First-principles data

compound & space group & system & method & remark & surface energy [J/m²] \\
\hline
Rh3Sn2B & P6/mmm & (20-21) surface & PBEsol & - & 1.57 \\
Cu2Th3S7 (copper thorium sulfide) & P63 & (10-12) slab & r2SCAN & - & 0.73 \\
ScRhTe (scandium rhodium telluride) & P63mc & (11-22) slab & r2SCAN & - & 0.97 \\
sodium monogermanide (100) & I41/a & - & r2SCAN & - & 0.32 \\
4H-GaSb & P63mc & (10-10) surface & r2SCAN & - & 0.61 \\
AgTcO3 (silver technetium oxide) & R-3c & (0001) slab & r2SCAN & - & 0.76 \\
Fe3Pt intermetallic & Pm-3n & (100) slab & r2SCAN & - & 2.20 \\
ScTiFe4Ge2 (scandium titanium iron germanide) & P4/mmm & (112) slab & r2SCAN & perhaps lowered by a distortion & 1.14 \\
Ba6Sr4V6O25 (barium strontium vanadium oxide) & P3 & (0001) slab & r2SCAN & may be polar & 0.54 \\
Zr6Pd16Si7 (zirconium palladium silicide) & R3m & (01-12) slab & r2SCAN & - & 1.61 \\
D019 Ir3W (10-13) & P63/mmc & - & r2SCAN & - & 3.16 \\
AgCuGaAlS4 & P2221 & (011) surface, another cut & r²SCAN+rVV10 & may be polar & 0.75 \\